Calculated properties

According to rev-vdW-DF2, the reaction Ru(hfac)2(CO)2* → Ru(hfac)(CO)2* + hfac* on Ru(0001) precovered with 3.8 NH per nm² (1.59 nm² cell, hfac: hexafluoroacetylacetonate) (remark: DFT didn't follow the whole path) has a Ru-O distance in the transition state (breaking bond) of 2.31 Å, a magnitude of the transition state's imaginary frequency (rigid slab) of 86 cm-1, a net Bader charge on the adsorbate in the transition state of -2.04 e and a zero-point correction to the forward barrier of -0.07 eV.